Computed values

LiMnTe2 [P3121] by r²SCAN -> highest magnetic moment on any atom 4.20 Bohr magnetons, net magnetization 0.49 T, absolute value of the spin polarization at EF 89 %, energetic preference for ferromagnetism over the lowest-lying alternative ordering 76 meV per magnetic atom
K2CoH7 [Imm2] by GGA-PBEsol -> crystal density 1.85 g cm⁻³
La2Ni2I [P-6m2] by r²SCAN -> theoretical energy gap 0.00 eV
rubidium orthoborate (Rb3BO3) [P63/m] by GGA-PBE -> mean atomic volume 24.9 Å³/atom
PN2H [P212121] by r²SCAN, of the electrons alone, at long wavelengths -> refractive index n 1.879, double refraction 0.109
TiNbO4 [P-1] by r²SCAN+D4 -> crystal density 5.19 g cm⁻³
LaBi2O4Cl [P4/mmm] by GGA-PBE -> magnetic moment per atom 0.00 μB/atom
FeRuO3F2 [Cc] by r²SCAN -> crystal density 5.29 g cm⁻³, cohesion energy 4.72 eV/atom